Calculations on a neutral Ge-on-Mg antisite in MgLaRu2Ge2 (space group P4mm) (24-atom cell) with r2SCAN meta-GGA yield a density of states within about 0.4 eV of the Fermi energy of 0.416 states/eV per atom.
Calculations on KGaS2 (space group Pna21) with GGA-PBEsol yield a mh* (harmonic average over directions) of 1.025 mₑ.
With r2SCAN meta-GGA, we obtain for Sn incorporated on the Se sublattice in PbSe2 (space group #140) (25% Sn) an a of 6.531 Å, a c lattice constant of 7.977 Å, a mean distance between the dopant and the closest atom of 2.580 Å and a volume change per atom of 3.667 %.
Calculations on MgZnS2 (space group P3m1) with HSEsol yield a calculated band gap Eg of 3.6 eV.
Calculations on Ni2SrF6(11-20) (space group #162) (7.8 Å film) with HSE06 hybrid DFT yield a calculated band gap Eg of 5.4 eV.
Calculations on a neutral Cu monovacancy in GaMnCu2Se4 (space group #121) (32-atom cell) with GGA-PBEsol yield a density of states within about 0.4 eV of the Fermi energy of 0.385 states/eV per atom, a spin polarisation in the vicinity of the Fermi level of 71.09 %, a net μ_spin per cell of 15 μ_B and a maximum atom-resolved spin moment of 3.741 μ_B.
Calculations on Bi incorporated on the Y sublattice in hexagonal Y2O3 (space group #164) (1 in 12) with HSE06 hybrid DFT yield a calculated largest energy gap near the Fermi level of 4.799 eV and a calculated E_LUMO − E_HOMO of 4.799 eV. Experimentally, undoped Y2O3 (Ia-3) has a band gap of 5.6 eV (approximate).
With DFT-LDA, we obtain for a neutral P monovacancy (site 3 of 4) in Ga6InP7 (space group #1) (28-atom cell, from the pure elements) (remark: doubtful: it includes the strain energy of another functional's geometry) an energy of formation of 3.8 eV.
With r2SCAN meta-GGA, we obtain for Ta incorporated on the Sc sublattice in Ni4ScLa (space group #216) (1 in 4) an energy of substitution of 2.1 eV.
With r2SCAN meta-GGA, we obtain for GaIn5Zn2Sr2 (space group #38) an average Ga nearest-neighbor distance of 2.478 Å.
Calculations on CuNiCoTi (space group #216) with HSE06 hybrid DFT yield a density of states within about 0.4 eV of the Fermi energy of 0.359 states/eV per atom.
Calculations on a neutral Ta monovacancy (site 1 of 2) in Nb2Ta4C3 (space group #157) (27-atom cell, from the pure elements) with GGA-PBEsol yield an energy of formation of 5.6 eV.
With r2SCAN+rVV10, we obtain for H4MnPO5F (space group #2) an a of 5.435 Å, a b of 5.647 Å and a c lattice constant of 7.876 Å.
Calculations on Sn incorporated on the In sublattice in InNa5S4 (space group #11) (1 in 4) with r2SCAN meta-GGA yield an a of 6.742 Å, a b of 8.838 Å, a c lattice constant of 7.835 Å, a mean dopant-site bond length (CN = 4) of 2.582 Å and a volume change per atom of 0.591 %.
Calculations on ZnPd4Pt4 (space group #139) with PET-OMat-S (machine-learned potential) yield an elastic tensor component C44 of 60.98 GPa, a Poisson's ratio νH in the Hill approximation of 0.381, an aggregate compressional wave velocity VP of 4.086 km s⁻¹, an isotropic aggregate VS of 1.793 km s⁻¹ and a Debye characteristic temperature from elastic data of 242.9 K.
Calculations on a neutral Rh monovacancy (site 2 of 3) in BiRh4Sr2Sb3 (space group #21) (30-atom cell) with r2SCAN+SOC yield a density of states within about 0.4 eV of the Fermi energy of 0.629 states/eV per atom.